Calculated properties

(110) MgF2, reaction Mg(NH3)2* + 2 F* → Mg vacancy + MgF2(NH3)2(g) at a top Mg atom (originally bonded to 5 F), A = 1.58 nm² per surface cell by r2SCAN+rVV10 (remark: not checked against measurements; a state may be metastable) → desorption energy of the etch product 5.41 eV
one silicon atom adsorbed on a graphene sheet by transition-state theory on rev-vdW-DF2 with r2SCAN+rVV10's prefactor (remark: the same calculation in r2SCAN+rVV10 missed its lab check on barriers; only a scale, as the barrier is under 3 kT) → rate per path of hopping in the easiest direction (25 °C) 4.9e+11 s⁻¹, rate per path of hopping in the easiest direction (100 °C) 8e+11 s⁻¹, rate per path of hopping in the easiest direction (250 °C) 1.4e+12 s⁻¹, rate per path of hopping in the easiest direction (400 °C) 1.9e+12 s⁻¹
BN (space group F-43m, No. 216), point defect O_N, net spin moment: 0 μB for charge +1, 1 μB for charge 0 by r2SCAN meta-GGA (remark: one charge is never the lowest (negative U); such values missed their lab check) → relaxation energy (charge +1, from the geometry of charge 0) 0.97 eV, Huang Rhys factor (charge +1, from the geometry of charge 0) 12, effective phonon energy (charge +1, along the +1/0 configuration coordinate) 74 meV, effective phonon energy (charge 0, along the +1/0 configuration coordinate) 59 meV, emission width at 0 K (hole capture at charge 0) 0.60 eV
the reaction cyclo[C(CH3)CH2CH2CHCHCH]* → cyclo[C(CH3)CH2CHCHCHCH]* + H* on Mo(110) by rev-vdW-DF2 (remark: not checked against measurements) → reaction energy (each species adsorbed separately) -0.57 eV
the aqueous cleavage of the Si-Ge bond of Si(SiH3)2(OH)-GeH3 (a cluster model of SiGe) by OH⁻, 3 further explicit waters, etchant at 1 mol/L, direct path with no adduct by ωB97M-V/C-PCM//B3LYP-D4 (remark: this method missed its lab check; the change with temperature is unreliable; ωB97M-V's barriers for Ge and SiGe are far above those from measured etch rates) → log10 of the Eyring rate per bond in s⁻¹ (80 °C, 1 mol/L of etchant) 4.9
alpha-Al2O3, point defect Rh_Al, isotropic average, with 1e20 neutral defects per cm³ by r2SCAN + T-matrix and Boltzmann transport (remark: this method missed its lab check) → reduction of the lattice thermal conductivity at 300 K 21 %, added thermal resistivity at 300 K 6.5 m K/kW
a-InGaZnO4 (cooling rate 270 K/ps), O atom (bonded to 2 Ga and 1 Zn; 3.79 Å from the defect) at interstitial H (charge -1; as H on metal; nearest metals Zn at 1.7 Å, In at 1.8 Å, Ga at 3.0 Å, Zn at 3.0 Å and Ga at 3.5 Å) by HSE06 on r2SCAN geometries (remark: such values missed their lab check; a learned potential made the glass; usually not the lowest form at this charge) → quadrupole coupling C_Q of ¹⁷O -2.72 MHz
intermetallic YCoAl2 (space group Cmcm, No. 63), crystal structure from r2SCAN, cell edges a, c, b in order of increasing length by LAK + Boltzmann transport with a constant mean free path (remark: the same calculation in r2SCAN missed its lab check) → ordinary weak-field Hall coefficient at 295 K (negative if electron-like) (field along a) -2.54 ×10⁻¹⁰ m³/C, ordinary weak-field Hall coefficient at 295 K (negative if electron-like) (field along b) 1.49 ×10⁻¹⁰ m³/C, ordinary weak-field Hall coefficient at 295 K (negative if electron-like) (field along c) -1.99 ×10⁻¹⁰ m³/C, ordinary weak-field Hall coefficient at 295 K (negative if electron-like) (averaged over directions) -1.01 ×10⁻¹⁰ m³/C
RhAl (space group Pm-3m), free-standing 0.77 nm thick (111) film, 9 atomic layers, both faces Al-terminated by PBEsol on rescaled r2SCAN geometries → density of states at the Fermi level 0.287 states/(eV atom)
adsorbed layer of SiF on Si-terminated Mo3Si(110), lateral cell area: 1.35 nm² by r2SCAN+rVV10//rev-vdW-DF2 (remark: not checked against measurements; at best metastable in rev-vdW-DF2; a forced packing, past saturation) → mean formation energy per adsorbate (14.0 per nm², against HF(g), SiH4(g) and H2(g)) -1.11 eV
cyclo[C(CHCH)CHCHCHCHCH]* → cyclo[C(CHC)CHCHCHCHCH]* + H* on Ru(10-15) by harmonic transition-state theory on optB88-vdW//rev-vdW-DF2 (remark: the same calculation in rev-vdW-DF2 missed its lab check on barriers) → log10 of the forward rate constant in s⁻¹ (200 °C) 9.9, log10 of the forward rate constant in s⁻¹ (300 °C) 10.6, log10 of the forward rate constant in s⁻¹ (400 °C) 11.1, log10 of the backward rate constant in s⁻¹ (300 °C, per site at unit coverages) 5.5
a stack of MoSe2, WSe2 and WSe2 (bottom to top) in AbA BcB CbC stacking, sites lettered from the bottom, anions in capitals, strained to a common lattice by optB86b-vdW (remark: not checked against measurements) → lattice constant 3.295 Å, interlayer binding energy (per interface) 25.05 meV/Å², electrostatic potential step (vacuum above minus below) -11.1 mV, out-of-plane 2D polarization (positive upward) -0.098 pC/m
pair of neutral Co and Ge atoms in vacuum, lowest electronic state found, relative to the separated-atom limit by scalar-relativistic Hartree-Fock (remark: not checked against measurements) → interaction energy (2 Å apart) 0.773 eV
gaseous La(SH)2, name: bis(sulfanyl)lanthanum by r2SCAN-D4//ωB97X-D3(BJ) (remark: not checked against measurements; a ground state's spin is unsure) → adiabatic electron affinity 0.94 eV, anion vertical detachment energy 1.04 eV
amorphous In-Ga-Zn oxide (In:Ga:Zn = 2:1:1), In atom (bonded to 5 O; to 6 O without the defect; 2.78 Å from the defect) at interstitial H (charge -1; as H on metal; nearest metals In at 1.8 Å, Zn at 2.0 Å, In at 2.8 Å, In at 2.9 Å and Ga at 2.9 Å) by r2SCAN meta-GGA (remark: not checked against measurements; a learned potential made the glass; usually not the lowest form at this charge; without the cell's charged background, about 0.2 eV higher per unit of positive charge; with the core hole its sign may differ) → initial-state In 1s binding-energy shift (relative to its element's mean in the defect-free film) 0.27 eV, initial-state In 1s binding-energy shift (relative to the same atom without the defect) -0.09 eV
the gas-phase reaction Al(CH3)3 + SiCl(OSiH3)3 → Al(CH3)2Cl + Si(CH3)(OSiH3)3, second reactant: a molecular model of a chloride; surface modeled: silica by PW6B95-D3(BJ)//ωB97X-D3(BJ) (remark: not checked against measurements) → activation enthalpy at 298 K (from separated reactants, singlet path) 55.8 kJ/mol
MgO (space group Fm-3m), vacancy of Mg, charge +1, spin 3/2, about C2v symmetry, nucleus: O with 5 Mg at 2.12 to 2.23 Å, with the most spin, mean of 2 alike by DD-PBE0 on HSE06 geometries (remark: HSE06, which gave the structure, may spread the hole too far) → isotropic ¹⁷O hyperfine coupling a -17.3 MHz, axial ¹⁷O hyperfine coupling b (A∥ = a + 2b) -41.0 MHz, quadrupole coupling eQVzz/h of ¹⁷O -15.7 MHz, net spin on the atom (in its Voronoi cell) 0.838 electrons
vapor-phase elimination of atomic Cl from FeCl(CO) to give Fe(CO) by B2GP-PLYP-D3(BJ)//ωB97X-D3(BJ) (remark: not checked against measurements; spin-contaminated; a ground state's spin is unsure) → bond dissociation energy at 0 K 4.40 eV
wurtzite Al0.75Sc0.25N with Y on 16.7% of the cation sites, (0001) film at +3% biaxial strain, one quasi-random Al28Sc12Y8N48 cell by DFT (PBEsol) (remark: the same calculation in r2SCAN+rVV10 missed its lab check) → optical permittivity perpendicular to c 5.80, optical permittivity along c 6.18
amorphous 1:1:4 indium-gallium-zinc oxide, O atom (neighbours Ga at 1.83 Å (which has 4 O), Zn at 1.92 Å (4 O), Zn at 1.98 Å (4 O)), quenched structure 2, no defects, broadening of 1 eV, energy axis shifted so the ZnO peak matches experiment by LAK with a full core hole on r2SCAN geometries (remark: not checked against measurements; a learned potential made the glass) → peak cross-section of the O K-edge absorption (1st of 2 peaks) 1.29 Mb, peak cross-section of the O K-edge absorption (2nd of 2 peaks) 0.89 Mb
the gas-phase dissociative ionization e⁻ + Hf(SH)3 → Hf(SH)2⁺ + SH + 2 e⁻ by B2GP-PLYP-D3(BJ)//ωB97X-D3(BJ) (remark: not checked against measurements) → thermochemical threshold energy at 0 K 10.94 eV
AlBr3 adsorbate on γ-phase TiAl(110) with Al termination by rev-vdW-DF2 (remark: this method missed its lab check) → adsorption energy (negative if bound) -2.12 eV, formation energy (against Al(s), HBr(g) and H2(g)) -5.11 eV
Ni(CH3NC(CH2)NCH3)(Me-amd) adsorbed on Si-terminated NiSi2(111), Me-amd: N,N'-dimethylacetamidinate by rev-vdW-DF2 → longest C-N bond length within the adsorbate 1.47 Å
gas-phase reaction BH2(OSiMe3) → BH + SiMe3(OH) by transition-state theory on ωB97M(2)//PBE0-D3(BJ) (remark: not checked against measurements; the saddle lies below the separated products) → log10 of the high-pressure rate constant in s⁻¹ (200 °C) -37.3, log10 of the high-pressure rate constant in s⁻¹ (300 °C) -28.3, log10 of the high-pressure rate constant in s⁻¹ (400 °C) -22.0
Cu2O(100) with 5.6 bridging OH per nm² (a model of copper's native oxide), reaction AlMe3 → AlMe2* + Me* (AlMe3 = trimethylaluminium), 1.43 nm² cell by HSE06-D3(BJ)//r2SCAN+rVV10 (remark: r2SCAN+rVV10 missed its lab check on barriers; the saddle covers only part of the step) → activation barrier (from the adsorbed state) 1.46 eV, transition-state energy (relative to the separated reactants) -0.04 eV
amorphous HfO2 film surface with an areal OH density of 6.7/nm², MoOCl4 adsorbed, slab cell with a surface area of 1.19 nm² by ωB97M-V//r2SCAN+rVV10 (remark: not checked against measurements; includes a rearrangement of the surface; one patch of a glass that a learned potential made) → molecular adsorption energy (negative if bound) -2.19 eV
2H-MoS2, point defect B_i by DD-RSH-CAM (remark: a lower state may be missing; a further charge may be stable; this method missed its lab check) → lowest stable charge -1 e
Si(111):H, neutral In atom on Si's site, lateral cell area of 1.15 nm² by rev-vdW-DF2//r2SCAN+rVV10 (remark: r2SCAN+rVV10 missed its lab check) → segregation energy from the eighth atomic layer to the top atomic layer (negative if favourable) 0.01 eV, segregation energy from the eighth atomic layer to the second atomic layer (negative if favourable) -0.04 eV, segregation energy from the eighth atomic layer to the third atomic layer (negative if favourable) -0.16 eV, segregation energy from the eighth atomic layer to the fourth atomic layer (negative if favourable) -0.03 eV, segregation energy from the eighth atomic layer to the top atomic layer, with that site's H gone to the gas as ½ H2 (negative if favourable) -0.04 eV
gaseous IrMeF3, name: trifluoro(methyl)iridium by ωB97M-V without VV10//ωB97X-D3(BJ) (remark: not checked against measurements; a ground state's spin is unsure) → mean static electronic polarizability 8.32 Å³
Al (space group Fm-3m, No. 225), isolated 5.07 nm thick (111) slab, 22 monolayers by r2SCAN meta-GGA (remark: not checked against measurements) → excess energy over the bulk crystal (0 K) 0.036 eV/atom, excess energy per nominal surface area (0 K) 0.92 J/m²
surface reaction Rh(CH3)(PF3)2* + H* ⟶ Rh(PF3)2* + CH4* on the Rh(111) slab by optB88-vdW//rev-vdW-DF2 (remark: the same calculation in rev-vdW-DF2 missed its lab check) → activation barrier from the separately adsorbed reactants 0.64 eV
gallium zinc oxide (amorphous, 1 Ga per 5 Zn), random atom, in the absence of defects by LAK ΔSCF on r2SCAN geometries (remark: not checked against measurements; a learned potential made the glass) → core-level O 1s binding-energy shift (relative to its element's mean in the defect-free film, highest of 16 sites) 0.68 eV, scatter (1σ) of the core-level O 1s binding-energy shift (over 16 sites) 0.31 eV, core-level O 1s binding-energy shift (relative to its element's mean in the defect-free film, mean over the 8 sites where it's bonded to 1 Ga and 3 Zn) 0.13 eV, core-level O 1s binding-energy shift (relative to its element's mean in the defect-free film, mean over the 4 sites where it's bonded to 4 Zn) 0.07 eV, core-level Zn 2p binding-energy shift (relative to its element's mean in the defect-free film, mean over 4 sites) 0.29 eV, core-level Zn 2p binding-energy shift (relative to its element's mean in the defect-free film, lowest of 4 sites) -0.13 eV